| Formula | System | Theory | Remark | Result |
|---|---|---|---|---|
| reaction Ni(EtCp)2* → Ni(EtCp)* + (EtCp)* on Al/Ni-terminated NiAl(110) precovered with 11.0 H per nm² | 1.64 nm² cell | harmonic transition-state theory on RPBE//rev-vdW-DF2 | may be too fast, as any rise to the separated fragments isn't counted; the reactant is unbound in this method, so this means little | log10 of the forward rate constant in s⁻¹ at 200 °C -1.7; log10 of the forward rate constant in s⁻¹ at 300 °C 0.6; log10 of the forward rate constant in s⁻¹ at 400 °C 2.2 |
| reaction AlH2(iPr-amd)* → AlH(iPr-amd)* + H* on Co(0001) | iPr-amd: N,N'-diisopropylacetamidinate | harmonic transition-state theory on RPBE//rev-vdW-DF2 | - | log10 of the forward rate constant in s⁻¹ at 200 °C 5.8; log10 of the forward rate constant in s⁻¹ at 300 °C 7.0; log10 of the forward rate constant in s⁻¹ at 400 °C 7.8; log10 of the reverse rate constant in s⁻¹ at 300 °C, per site at unit coverages 13.1; log10 of the reactive uptake coefficient per gas-surface collision at T = 300 °C -12.1 |
| CoH(PF3)4* → CoH(PF3)3* + PF3* on Si-terminated CoSi2(111) with 4.0 CH3 nm⁻² preadsorbed | 1.49 nm² cell | harmonic transition-state theory on optB88-vdW//rev-vdW-DF2 | the same calculation in rev-vdW-DF2 missed its lab check on clean surfaces' barriers; the barrier may be too high, as the path starts above the reactants' lowest state; the layer rearranges into a higher form than its reference, and a lower one may exist; may be too fast, as any rise to the separated fragments isn't counted | log10 of the forward rate constant in s⁻¹ at 200 °C -4.8; log10 of the forward rate constant in s⁻¹ at 300 °C -1.6; log10 of the forward rate constant in s⁻¹ at 400 °C 0.7; log₁₀ of the reaction probability per gas-surface collision at 300 °C, without blocking by the layer -12.3 |
| the reaction Mo(CH2CHCH2)Cp(CO)2* + H* → Mo(CH2CHCH2)(CO)2* + CpH* on Mo(321) | - | harmonic transition-state theory on optB88-vdW//rev-vdW-DF2 | the same calculation in rev-vdW-DF2 missed its lab check on barriers; an adsorbate's ring lies on the surface, and has nearly left its metal; the barrier may be far too high, as the path may not begin at the reactant's lowest pose; only an estimate, as no saddle converged | log10 of the forward rate coefficient in s⁻¹ per surface site at 200 °C, for unit coverages of the reactants 0.0; log10 of the forward rate coefficient in s⁻¹ per surface site at 300 °C, for unit coverages of the reactants 2.3; log10 of the forward rate coefficient in s⁻¹ per surface site at 400 °C, for unit coverages of the reactants 4.0 |
| reaction Al(CH3CH(CH2)CH3)Cl* → AlCl* + CH3CH(CH2)CH3* on Al/Cu-terminated η2-CuAl(001) (axes b < c < a) | - | harmonic transition-state theory on r2SCAN+rVV10//rev-vdW-DF2 | the same calculation in rev-vdW-DF2 missed its lab check on barriers; the saddle has no imaginary mode on a rigid slab | log10 of the forward rate constant in s⁻¹ at 200 °C 4.6; log10 of the forward rate constant in s⁻¹ at 300 °C 6.0; log10 of the forward rate constant in s⁻¹ at 400 °C 7.0; log10 of the reverse rate constant in s⁻¹ at 300 °C, per site at unit coverages 6.9 |
| reaction Ni(CH2CHCH2)* → Ni* + CH2CHCH2* on Ni/Si-terminated NiSi(010) (axes b < a < c) | - | harmonic transition-state theory on optB88-vdW//rev-vdW-DF2 | the same calculation in rev-vdW-DF2 missed its lab check on barriers; only an estimate, as no saddle converged | log10 of the forward rate constant in s⁻¹ at 200 °C 6.0; log10 of the forward rate constant in s⁻¹ at 300 °C 7.3; log10 of the forward rate constant in s⁻¹ at 400 °C 8.2; log10 of the reverse rate constant in s⁻¹ at 300 °C, per site at unit coverages 7.8 |
| the reaction BH2OC(CF3)(CHC(CF3)(O))* → hfac* + BH2* on Ru(0001) | hfac: hexafluoroacetylacetonate | harmonic transition-state theory on r2SCAN+rVV10//rev-vdW-DF2 | the same calculation in rev-vdW-DF2 missed its lab check on barriers; a lower, chelated state may have been missed | log10 of the forward rate constant in s⁻¹ at 200 °C 5.4; log10 of the forward rate constant in s⁻¹ at 300 °C 6.7; log10 of the forward rate constant in s⁻¹ at 400 °C 7.7 |
| fragmentation of surface-bound SiH3CH3 into surface-bound CH3 and SiH3 on silicon-terminated NiSi2(111) with 15.6 predeposited silicon atoms per square nanometer | 1.15 nm² cell | harmonic transition-state theory on RPBE//rev-vdW-DF2 | the reactant is unbound in this method, so this means little | log10 of the forward rate constant in s⁻¹ at 200 °C -10.1; log10 of the forward rate constant in s⁻¹ at 300 °C -6.3; log10 of the forward rate constant in s⁻¹ at 400 °C -3.7 |
| bond scission of adsorbed CH3CH that gives CH2CH* and H* on iridium (100) | - | harmonic transition-state theory on r2SCAN+rVV10//rev-vdW-DF2 | the same calculation in rev-vdW-DF2 missed its lab check on barriers | log10 of the forward rate constant in s⁻¹ at 200 °C 8.4; log10 of the forward rate constant in s⁻¹ at 300 °C 9.2; log10 of the forward rate constant in s⁻¹ at 400 °C 9.7; log10 of the reverse rate constant in s⁻¹ at 300 °C, per site at unit coverages 2.2 |
| reaction NiCp(NO)* → Ni(NO)* + (Cp)* on Ni-terminated δ-Ni2Si(100) (axes b < a < c) precovered with 4.8 I per nm² | 1.05 nm² cell | harmonic transition-state theory on r2SCAN+rVV10//rev-vdW-DF2 | the same calculation in rev-vdW-DF2 missed its lab check on clean surfaces' barriers; the saddle has no imaginary mode on a rigid slab; may be too fast, as any rise to the separated fragments isn't counted | log10 of the forward rate constant in s⁻¹ at 200 °C 1.7; log10 of the forward rate constant in s⁻¹ at 300 °C 3.6; log10 of the forward rate constant in s⁻¹ at 400 °C 4.9; log₁₀ of the reaction probability per gas-surface collision at 300 °C, without blocking by the layer 0.0 |
| NiCl2* + Zn* -> NiCl* + ZnCl* on Ni (111) | - | harmonic transition-state theory on r2SCAN+rVV10//rev-vdW-DF2 | the same calculation in rev-vdW-DF2 missed its lab check on barriers; close to its periodic image, so may depend on the cell's size | log10 of the forward rate coefficient in s⁻¹ per surface site at 200 °C, for unit coverages of the reactants 8.1; log10 of the forward rate coefficient in s⁻¹ per surface site at 300 °C, for unit coverages of the reactants 8.9; log10 of the forward rate coefficient in s⁻¹ per surface site at 400 °C, for unit coverages of the reactants 9.5; log10 of the reverse rate constant in s⁻¹ at 300 °C, per site at unit coverages 11.2 |
| surface reaction AlH3I* → AlH2I* + H* on aluminum-terminated D023-ZrAl3(110) | - | harmonic transition-state theory on optB88-vdW//rev-vdW-DF2 | the same calculation in rev-vdW-DF2 missed its lab check on barriers | log10 of the forward rate constant in s⁻¹ at 200 °C 12.3; log10 of the forward rate constant in s⁻¹ at 300 °C 12.4; log10 of the forward rate constant in s⁻¹ at 400 °C 12.6; log10 of the reverse rate constant in s⁻¹ at 300 °C, per site at unit coverages 10.6 |
| Si2Cl6 decomposition (Si2Cl6* → 2 SiCl3*) on Si-terminated (111) C54-TiSi2 predosed with 1.7 C6H6 per nm² | 1.82 nm² cell | harmonic transition-state theory on optB88-vdW//rev-vdW-DF2 | the same calculation in rev-vdW-DF2 missed its lab check on clean surfaces' barriers; only an estimate, as no saddle converged; may be too fast, as any rise to the separated fragments isn't counted | log10 of the forward rate constant in s⁻¹ at 200 °C 6.6; log10 of the forward rate constant in s⁻¹ at 300 °C 7.7; log10 of the forward rate constant in s⁻¹ at 400 °C 8.4; log₁₀ of the reaction probability per gas-surface collision at 300 °C, without blocking by the layer -1.2 |
| reaction Hf(MeCp)2* + H* → Hf(MeCp)* + MeCpH* on Hf/N-terminated HfN(100) | MeCpH: 1-methylcyclopentadiene | harmonic transition-state theory on r2SCAN+rVV10//rev-vdW-DF2 | the same calculation in rev-vdW-DF2 missed its lab check on barriers; only an estimate, as no saddle converged | log10 of the forward rate coefficient in s⁻¹ per surface site at 200 °C, for unit coverages of the reactants -4.8; log10 of the forward rate coefficient in s⁻¹ per surface site at 300 °C, for unit coverages of the reactants -1.6; log10 of the forward rate coefficient in s⁻¹ per surface site at 400 °C, for unit coverages of the reactants 0.6; log10 of the reverse rate constant in s⁻¹ at 300 °C, per site at unit coverages 5.7 |
| loss of one H atom from adsorbed CH2 to the surface, forming CH* and H*, on Al-terminated Ni2Al3(10-11) | - | harmonic transition-state theory on r2SCAN+rVV10//rev-vdW-DF2 | the same calculation in rev-vdW-DF2 missed its lab check on barriers | log10 of the forward rate constant in s⁻¹ at 200 °C 2.0; log10 of the forward rate constant in s⁻¹ at 300 °C 4.0; log10 of the forward rate constant in s⁻¹ at 400 °C 5.4; log10 of the reverse rate constant in s⁻¹ at 300 °C, per site at unit coverages -3.9 |
| AlCl4* → AlCl3* + Cl* step on the (101) face of Al/Cu-terminated θ-CuAl2 | - | harmonic transition-state theory on rev-vdW-DF2 | this method missed its lab check on barriers | log10 of the forward rate constant in s⁻¹ at 200 °C 11.7; log10 of the forward rate constant in s⁻¹ at 300 °C 11.8; log10 of the forward rate constant in s⁻¹ at 400 °C 11.9; log10 of the reverse rate constant in s⁻¹ at 300 °C, per site at unit coverages 6.8 |
| surface reaction CO2(a) → CO(a) + O(a) on the Si termination of HfSi(210) (unit cell axes b < c < a) | - | harmonic transition-state theory on RPBE//rev-vdW-DF2 | - | log10 of the forward rate constant in s⁻¹ at 200 °C 2.3; log10 of the forward rate constant in s⁻¹ at 300 °C 4.3; log10 of the forward rate constant in s⁻¹ at 400 °C 5.7; log10 of the reverse rate constant in s⁻¹ at 300 °C, per site at unit coverages -3.5; log10 of the reactive uptake coefficient per gas-surface collision at T = 300 °C -7.2 |
| SiH2I2* → SiHI2* + H* on Cl-precovered, Si-terminated tetragonal MoSi2(112) (8.1 Cl/nm²) | 1.24 nm² cell | harmonic transition-state theory on RPBE//rev-vdW-DF2 | the surface itself rearranges; the layer has a lower arrangement that the search missed; the layer rearranges into a higher form than its reference, and a lower one may exist; may include a further rebuilding of the surface; the reactant is unbound in this method, so this means little | log10 of the forward rate constant in s⁻¹ at 200 °C -19.7; log10 of the forward rate constant in s⁻¹ at 300 °C -14.1; log10 of the forward rate constant in s⁻¹ at 400 °C -10.2 |
| dissociation of adsorbed MoO2Br2 into MoO2Br* and Br* on Si-terminated Mo3Si(110) bearing 3.7 N(CH3)2 per nm² | 1.35 nm² cell | harmonic transition-state theory on RPBE//rev-vdW-DF2 | the layer rearranges into a higher form than its reference, and a lower one may exist; the barrier may be too high, as the path starts above the reactants' lowest state; the search may have missed a lower arrangement of the layer; may be too fast, as any rise to the separated fragments isn't counted; the reactant is unbound in this method, so this means little | log10 of the forward rate constant in s⁻¹ at 200 °C 11.0; log10 of the forward rate constant in s⁻¹ at 300 °C 11.3; log10 of the forward rate constant in s⁻¹ at 400 °C 11.5 |
| splitting of Al(C2H5)3F* into Al(C2H5)2F* + C2H5* on the mixed aluminum/ruthenium-terminated RuAl(110) surface | - | harmonic transition-state theory on optB88-vdW//rev-vdW-DF2 | the same calculation in rev-vdW-DF2 missed its lab check on barriers; a bond is so stretched that an adsorbate may be little more than its pieces | log10 of the forward rate constant in s⁻¹ at 200 °C 12.5; log10 of the forward rate constant in s⁻¹ at 300 °C 12.5; log10 of the forward rate constant in s⁻¹ at 400 °C 12.6 |
| reaction Cu(hfac)(cod)* + O* → Cu(hfac)* + cyclo[CH(O)CH2CH2CHCHCH2CH2CH]* on Cu(111) | cod: 1,5-cyclooctadiene, hfac: hexafluoroacetylacetonate | harmonic transition-state theory on r2SCAN+rVV10//rev-vdW-DF2 | the same calculation in rev-vdW-DF2 missed its lab check on barriers; the saddle is only one stage's, and another may be higher; the barrier may be far too high, as the path may not begin at the reactant's lowest pose; DFT didn't follow the whole path | log10 of the forward rate coefficient in s⁻¹ per surface site at 200 °C, for unit coverages of the reactants 3.5; log10 of the forward rate coefficient in s⁻¹ per surface site at 300 °C, for unit coverages of the reactants 5.0; log10 of the forward rate coefficient in s⁻¹ per surface site at 400 °C, for unit coverages of the reactants 6.0; log10 of the reverse rate constant in s⁻¹ at 300 °C, per site at unit coverages 6.8 |
| reaction Rh(cod)(Cp)* → Rh(cod)* + (Cp)* on Rh(211) precovered with 7.9 O per nm² | 1.78 nm² cell, cod: 1,5-cyclooctadiene | harmonic transition-state theory on RPBE//rev-vdW-DF2 | the surface itself rearranges; the layer rearranges into a higher form than its reference, and a lower one may exist; an adsorbate's ring lies on the surface, and has nearly left its metal; may be too fast, as any rise to the separated fragments isn't counted; the reactant is unbound in this method, so this means little | log10 of the forward rate constant in s⁻¹ at 200 °C 13.0; log10 of the forward rate constant in s⁻¹ at 300 °C 13.1; log10 of the forward rate constant in s⁻¹ at 400 °C 13.1 |
| reaction Ti(CH3)Cl3* + SiCl3* → Ti(CH3)Cl2* + SiCl4* on the Si/Ti-terminated Ti5Si3(0001) surface | - | harmonic transition-state theory on optB88-vdW//rev-vdW-DF2 | the same calculation in rev-vdW-DF2 missed its lab check on barriers; the program warned about an electronic state; the path may rise further; only an estimate, as no saddle converged | log10 of the forward rate coefficient in s⁻¹ per surface site at 200 °C, for unit coverages of the reactants -22.0; log10 of the forward rate coefficient in s⁻¹ per surface site at 300 °C, for unit coverages of the reactants -15.5; log10 of the forward rate coefficient in s⁻¹ per surface site at 400 °C, for unit coverages of the reactants -11.0; log10 of the reverse rate constant in s⁻¹ at 300 °C, per site at unit coverages -11.7 |
| MeCp–SiCl3 bond breaking, cyclo[C(CH3)(SiCl3)CHCHCHCH]* → (MeCp)* + SiCl3*, on Si-terminated ZrSi2 (021) (lattice parameters c < a < b) | - | harmonic transition-state theory on optB88-vdW//rev-vdW-DF2 | the same calculation in rev-vdW-DF2 missed its lab check on barriers; further bonds break past the saddle | log10 of the forward rate constant in s⁻¹ at 200 °C 0.5; log10 of the forward rate constant in s⁻¹ at 300 °C 3.0; log10 of the forward rate constant in s⁻¹ at 400 °C 4.8; log10 of the reverse rate constant in s⁻¹ at 300 °C, per site at unit coverages -7.3; log10 of the reactive uptake coefficient per gas-surface collision at T = 300 °C -5.7 |
| SiCl4* decomposition to SiCl3* + Cl* over Co/Si-terminated CoSi(100) with 13.7 atoms/nm² of predeposited silicon | 1.17 nm² cell | harmonic transition-state theory on r2SCAN+rVV10//rev-vdW-DF2 | the same calculation in rev-vdW-DF2 missed its lab check on clean surfaces' barriers; the saddle is mainly another motion than the bond's breaking; the slab's lower magnetic state isn't used; may be too fast, as any rise to the separated fragments isn't counted | log10 of the forward rate constant in s⁻¹ at 200 °C 4.8; log10 of the forward rate constant in s⁻¹ at 300 °C 6.1; log10 of the forward rate constant in s⁻¹ at 400 °C 7.0; log10 of the reactive uptake coefficient per gas-surface collision at T = 300 °C -6.0 |